Ba2SrCr2O8 (R3m)
functional: r2SCAN
density of states within about 0.4 eV of the Fermi energy: 0.390 states/eV per atom
degree of spin polarisation around EF: 100 %
highest spin moment of any atom: 0.909 μ_B

hexagonal AgCu6In (P-6m2, no. 187), neutral interstitial hydrogen atom, 24 atoms/cell
functional: PBEsol
density of states within about 0.4 eV of the Fermi energy: 0.256 states/eV per atom

tetragonal Hf2NbAl (P4/mmm, no. 123)
functional: EV93
density of states within about 0.4 eV of the Fermi energy: 1.025 states/eV per atom

HfZrNi2Ge4 (P4mm), Mn substituting for Ni, 1 in 8
functional: PBEsol
density of states within about 0.4 eV of the Fermi energy: 0.602 states/eV per atom

Al (I4/mmm), Ir substituting for Al, 6.25% Ir
functional: LDA
density of states within about 0.4 eV of the Fermi energy: 0.397 states/eV per atom

tetragonal CaCuPtGe2 (I-4m2, no. 119), hafnium substitutional on calcium, substitution level 1/5
functional: PBEsol
density of states within about 0.4 eV of the Fermi energy: 0.433 states/eV per atom

Hf2Cr3Ir (P63/mmc), neutral Hf vacancy, 36-atom cell
functional: r2SCAN
density of states within about 0.4 eV of the Fermi energy: 0.896 states/eV per atom

orthorhombic Hf5Co2Sb (Fmmm, no. 69)
functional: rev-vdW-DF2
density of states within about 0.4 eV of the Fermi energy: 1.048 states/eV per atom

IrSn (P-3m1), W substituting for Sn, 1 in 18
functional: HSE06
density of states within about 0.4 eV of the Fermi energy: 0.325 states/eV per atom

theta-CuGa2 (P4/mmm, no. 123)
functional: SCAN
density of states within about 0.4 eV of the Fermi energy: 0.242 states/eV per atom

NpNi2Si2 (I4/mmm), neutral Si vacancy, 40-atom cell
functional: PBEsol
remark: doubtful
density of states within about 0.4 eV of the Fermi energy: 1.685 states/eV per atom
degree of spin polarisation around EF: 1.23 %
net spin magnetic moment per cell: 0.388 μ_B

tetragonal Ca2Rh3CuSb4 (P-4m2, no. 115), neutral antimony vacancy (site 1 of 3), 30 atoms/cell
functional: PBEsol
density of states within about 0.4 eV of the Fermi energy: 0.601 states/eV per atom